stepped silicon (001)-(2×1) surface, nonrebonded SB edge structure, all other surface sites capped by H, reaction NH3(g) → NH2* + H* (dissociative adsorption) at two neighbouring atoms of a step's edge (bare Si and bare Si), 4.73 nm² cell / r2SCAN+rVV10 / TS distance between the N and Si atoms that become bonded 1.84 Å / TS distance between the H and Si atoms that become bonded 1.83 Å / TS bond length of the N–H bond that is cleaved 1.40 Å / lower bound on the imaginary frequency of the transition state 1296 1/cm
adsorbate-free β-Si3N4(0001), reaction Hf(NMe2)3* → Hf(NMe2)2* + NMe2* (further dissociation; following Hf(NMe2)4 → Hf(NMe2)3* + NMe2*; the grafted Hf is bonded to one N of the surface), 1.50 nm² cell / r2SCAN+rVV10 (remark: other bonds change too) / TS distance between the N and Si atoms that become bonded 2.58 Å / TS distance between the Hf and N atoms that become bonded 2.20 Å / TS bond length of the Hf–N bond that is cleaved 5.79 Å / lower bound on the imaginary frequency of the transition state 141 1/cm
otherwise H-passivated Si(001)-2×1 surface, reaction NH3(g) → NH2* + H* (dissociative adsorption; NH2 goes to the Si atom and H to the Ge atom) at the two atoms of one dimer (bare Si and bare Ge), 2.36 nm² cell / r2SCAN+rVV10 / TS distance between the N and Si atoms that become bonded 1.84 Å / TS distance between the H and Ge atoms that become bonded 1.81 Å / TS bond length of the N–H bond that is cleaved 1.46 Å / lower bound on the imaginary frequency of the transition state 1312 1/cm